transition-state theory on HSE06-D3(BJ)//r2SCAN+rVV10 run on a-SiO2 (4.1 OH/nm²), reaction MoOF4 → MoOF3* + F* at a full inhibitor layer of (dimethylamino)trimethylsilane (bound by SiMe3(NMe2) + H* → SiC3H9* + C2H7N; 2.8 per nm²), 1.45 nm² cell, gas at 10 Pa (remark: not checked against measurements; an unconfirmed saddle; one patch of a glass that a learned potential made; the slab has a lower form; with estimated vibrations) finished: log10 of the rate constant of the reaction from the adsorbed state in s⁻¹ (400 °C) = 1.8